When an O atom (bonded to 2 Ga and 1 Zn; 3.24 Å from the defect) at an O vacancy holding one H (charge +1; as H on metal; the missing O was bonded to 1 Ga and 3 Zn; nearest metals Zn at 1.6 Å, Ga at 2.3 Å, Zn at 2.5 Å, Ga at 3.0 Å and Zn at 3.2 Å) in a-InGaZnO (In:Ga:Zn = 1:3:6) is calculated with HSE06 on r2SCAN geometries (remark: such values missed their lab check; a learned potential made the glass), the C_Q(¹⁷O) is 4.69 MHz.
We ran r²SCAN on an In atom (with a share of the trapped electrons; neighbours O at 2.06, 2.14 and 2.16 Å; nearest metal Zn at 2.99 Å; 1.23 Å from the defect) at an O vacancy (charge 0; the missing O was bonded to 3 In and 1 Zn; nearest metals In at 1.2 Å, In at 2.2 Å, In at 2.4 Å, Zn at 2.6 Å and In at 3.6 Å) in amorphous indium zinc oxide with an atomic In:Zn ratio of 2:1 (remark: a learned potential made the glass; it may ionize in a larger cell) and found that its sphere-projected s population difference for the same atom (defective minus defect-free) is 0.18.
We ran HSE06 (partly with r2SCAN force constants) + T-matrix and Boltzmann transport on Hf at the Zn position in ZnInGaO4 (indium gallium zinc oxide) (space group R3m, No. 160) (modeled as ordered, q = +2 defects at 1E20/cm³, no phonon scattering by electrons or holes) (remark: the same calculation in r2SCAN missed its lab check on dopants that give free carriers; the defect's scattering is probably a little low; the real, disordered material conducts heat much less well) and found that its avg. phonon-defect scattering rate (ΔIFC only, f = 0.5 THz) is 0.0074 ns⁻¹ and its avg. phonon-defect scattering rate (ΔIFC only, f = 2 THz) is 6.5 ns⁻¹.
We ran HSE06 on r2SCAN geometries on Si3Ge in the P-4m2 structure with 2.08% substitution of Si by Mn (7.5×10²⁰ cm⁻³) (ordered alloy, periodic neutral dopants, site beside 2 Si and 2 Ge, undoped r2SCAN lattice, site symmetry mm2, no SOC) (remark: not checked against measurements; another form is close in energy, and other methods may prefer it; its carriers are neither clearly free nor bound) and found that its separation above the conduction band edge of the valley at 0.33 of the way from Γ to Z, undoped host is 0.179 eV and its change on doping in the energy of the conduction valley at 0.33 of the way from Γ to Z relative to the band edge is 0.002 eV.
When the band of the torsion of OH bonded to Si (mixed with the Hf-C stretch of CH3 bonded to Hf; one mode per cell) at the reacting site after the step O-H* + Hf(MeCp)2Me(OMe) → O-Hf(MeCp)2Me* + MeOH on α-cristobalite SiO2(101) with 4.9 single silanols per nm² (1.6 nm² cell) is calculated with r2SCAN+rVV10 (remark: the product may have lower forms), the contrib. of named motion to band is 56 %.
We ran r2SCAN+rVV10 on a single HF molecule on suspended 1H-MoS2 monolayer with two V_S, upper and lower face, at the nearest possible sites (remark: r2SCAN+rVV10 missed its lab check on the few such cases measured; the molecule can also react with the sheet) and found that its Ead at the equilibrium physisorption distance (negative means bound) is -0.226 eV.
When O adsorbed as a single atom on Ir(211) carrying 1.6 C5H4CH3 fragments/nm² (1.82 nm² surface supercell) is calculated with rev-vdW-DF2, the minimum adsorbate–surface O–Ir distance is 1.92 Å.
When the O self-interstitial adjacent to the O self-interstitial in m-zirconia (charge -2, C1 symmetry, atom: one of the defect's two O, with 1 O and 4 Zr as neighbours) is calculated with r²SCAN, the largest wavenumber from the one-atom partial Hessian (rest of the lattice frozen) is 716 cm⁻¹, the Einstein wavenumber along the intermediate principal axis (all other atoms fixed) is 571 cm⁻¹ and the ν̃_E (softest axis, all other atoms fixed) is 357 cm⁻¹.
We ran RPBE//rev-vdW-DF2 on the Si2Cl6* → 2 SiCl3* reaction on silicon-terminated tetragonal MoSi2(112) precovered with 4.8 bromine atoms per nm² (1.24 nm² surface supercell) (remark: the surface itself rearranges; the layer rearranges into a higher form than its reference, and a lower one may exist; the barrier may be too low, as DFT didn't follow the whole path; DFT didn't follow the whole path; the reactant is unbound in this method, so this means little) and found that its intrinsic activation energy of the surface step, from the adsorbed reactant is 4.75 eV.
We ran GGA-PBEsol on polar orthorhombic (Pca21) Hf0.5Zr0.5O2 with Ba on 3.12% of the cation sites and W on 3.12% of the cation sites (stress-free, one quasi-random Hf15Zr15BaWO64 cell, uniform polarization reversal with oxygen crossing the cation planes, through Pbcm) (remark: not checked against measurements) and found that its polarization reversal barrier is 134.8 meV per formula unit, its energy of the switched state relative to the initial state, with the dopant sites unchanged is 2.0 meV per formula unit and its half of the polarisation reversal 2P_s along the c-axis is 67.4 μC cm⁻².
We ran HSE06 on r2SCAN+rVV10 geometries on In-Gd codoped zincblende AlN with 16.7% and 16.7% of the cations replaced, respectively (fully relaxed Al32In8Gd8N48 supercell, one special quasi-random structure) (remark: not checked against measurements; 4f levels left out) and found that its valence band edge relative to the wurtzite VBM, with levels aligned at the anions is -0.11 eV and its CBM relative to wurtzite CBM (aligned at the anions) is -0.12 eV.
We ran DD-r2SCAN + one-dimensional multiphonon theory with HSE06 coupling on C on Si's site next to P on Si's site in 4H-SiC (space group P63mc) (on the quasi-cubic site of Si and the quasi-cubic site of Si, net spin 1 μB at charge 0 and 0 μB at charge -1) (remark: one charge is never the lowest (negative U); from an extrapolated curve; other routes probably dominate; such values missed their lab check badly, and real capture can be far faster) and found that its direct multiphonon hole capture cross-section at room temperature, charge state -1 is 2.1e-22 cm².
When polar o-HfO2 co-doped on the cation sublattice with Ga (9.38%) and V (9.38%) (zero stress, single Hf26Ga3V3O64 SQS, single domain, axis 1 ∥ long axis, axis 3 ∥ P (fluorite reference)) is calculated with GGA-PBEsol (remark: not checked against measurements; functionals disagree widely), the piezoelectric constant e33 is -1.43 C/m2.
When fluorine interstitial at the Lomer edge dislocation in Ge (germanium) (space group Fd-3m, No. 227) (Burgers vector 1/2⟨110⟩, line along ⟨110⟩, glide plane (001), core structure: 5/7 ring, one defect per 16.1 Å of line) is calculated with r²SCAN (remark: the crystal between the cell's cores is strongly sheared), the nearest-neighbor distance of F at the dislocation core, charge state +1 is 1.97 Å, the Löwdin charge on F at the dislocation core in charge state +1 is -0.45 e, the distance from the dislocation core center to the most stable site, q = +1 is 2.2 Å and the percentage excess in Voronoi volume, in the pristine core, at its preferred site in charge state +1 is 10.9 %.
When polar o-ZrO2 co-doped on the cation sublattice with Mg (6.25%) and Ta (12.5%) (zero stress, single Zr26Ta4Mg2O64 SQS, single domain, axis 1 ∥ long axis, axis 3 ∥ P (fluorite reference)) is calculated with HSE (remark: not checked against measurements), the C44 is 84 GPa, the C55 is 70 GPa and the C66 is 112 GPa.
We ran r2SCAN+rVV10//rev-vdW-DF2 on the reaction CoCp(CO)2* → CoCp(CO)* + CO* on Co/Si-terminated CoSi(100) precovered with 20.5 Co per nm² (1.56 nm² surface supercell) (remark: the same calculation in rev-vdW-DF2 missed its lab check on clean surfaces' barriers; the energy of spin polarization is rev-vdW-DF2's; a pose with a barely broken bond is lower; an adsorbate's ring lies on the surface, and has nearly left its metal; an adsorbed state may be short-lived; it may split as it lands; no saddle was found on the path; the slab's lower magnetic state isn't used; the top lies below the separated reactants or products) and found that its maximum energy along the proposed reaction path, relative to the adsorbed reactant is -0.07 eV.
When polar o-Hf0.5Zr0.5O2 co-doped on the cation sublattice with Sc (6.25%) and P (6.25%) (zero stress, single Hf14Zr14Sc2P2O64 SQS, single domain, axis 1 ∥ long axis, axis 3 ∥ P (fluorite reference)) is calculated with DFT-LDA (remark: not checked against measurements; linear only in small strains), the C44 is 82 GPa, the C55 is 74 GPa and the C66 is 112 GPa.
When the reaction Hf* + 4 F* + 4 HBr(g) → HfBr4(g) + 4 HF(g) at the added Hf atom (originally bonded to 6 F) on HfF4 (100) with one HfF4 unit added (surface unit cell of 1.52 nm²) is calculated with RPBE//r2SCAN+rVV10 (remark: r2SCAN+rVV10 missed its lab check on which materials etch), the overall ΔE per removed atom is 0.81 eV.
When NH2 adsorbed on Rh(111) precovered with 2.5 Me-amd per nm² (1.57 nm² cell, Me-amd: N,N'-dimethylacetamidinate) is calculated with r2SCAN+rVV10//rev-vdW-DF2 (remark: the same calculation in rev-vdW-DF2 missed its lab check on clean surfaces; the slab's lower magnetic state isn't used), the formation energy with NH3(g) and H2(g) as reference states is -0.43 eV.
We ran PBEsol ΔSCF on r2SCAN+rVV10 geometries on a Nb atom (bonded to 5 O, and to O of the surface) of intact adsorbed Nb(OEt)5 on hydroxylated α-Al2O3(0001) termination with 15.3 μ-OH/nm² (adsorbed at a surface density of 0.73 × 10¹⁴ per cm²) (remark: not checked against measurements; less sure, as electrons probably drifted into a level that the hole pulls down; less sure for a transition metal in a compound) and found that its core-level Nb 3d5/2 binding-energy shift (relative to Nb bonded to 5 O in gaseous Nb(OEt)5) is -0.70 eV.
When F at the O position adjacent to Ca at the Hf position in monoclinic hafnium oxide (charge 0, spin 1/2, on the O site with 3 Hf at a mean 2.08 Å, about C1 symmetry, nucleus: Ca with 1 F at 2.23 Å and 6 O at 2.25 to 2.38 Å, part of the defect, 2.35 Å from the atom with the most spin) is calculated with PBEsol on HSE06 geometries (remark: this charge is never the stable one), the integrated spin magnetization in the atom's Voronoi volume is 0.015 electrons.
We ran LAK on r2SCAN geometries on a Zn atom (with a share of the trapped electrons; neighbours O at 1.91, 1.98 and 2.33 Å; nearest metal Ga at 2.50 Å; 1.72 Å from the defect) at an O vacancy (charge 0; the missing O was bonded to 1 In, 1 Ga and 2 Zn; nearest metals Ga at 1.5 Å, Zn at 1.7 Å, Zn at 2.1 Å, In at 2.4 Å and Zn at 3.4 Å) in a-InGaZnO (In:Ga:Zn = 4:2:3) (remark: such values missed their lab check; a learned potential made the glass; the sign means little, as η is near 1) and found that its ⁶⁷Zn quadrupolar coupling constant C_Q is 29.7 MHz and its EFG asymmetry parameter η is 0.92.
We ran r²SCAN on the all-(111) fcc Cu/rock-salt TaN/fcc Cu junction with 7 atomic planes of N-terminated TaN (written from the bottom layer up, lattice-matched with 13:9:13 surface cells, strains up to 1.5%, close-packed rows misoriented by 14° at the lower interface and 14° at the upper, upper lead in the same crystal orientation as the lower) (remark: an idealized interface; a layer is distorted or partly rebuilt) and found that its d_int (TaN to upper Cu) is 2.87 Å and its minimum N–Cu separation across the TaN/upper Cu interface is 3.00 Å.
We ran r²SCAN on an O atom (bonded to 3 In; to 3 In and 1 Ga without the defect; 3.76 Å from the defect) at an O vacancy (charge +2; the missing O was bonded to 3 In and 1 Ga; nearest metals In at 2.2 Å, In at 2.3 Å, Ga at 2.4 Å, In at 2.5 Å and In at 3.3 Å) in a-InGaZnO (In:Ga:Zn = 2:1:1) (remark: such values missed their lab check; a learned potential made the glass) and found that its C_Q(¹⁷O) is 5.25 MHz and its EFG asymmetry parameter η is 0.41.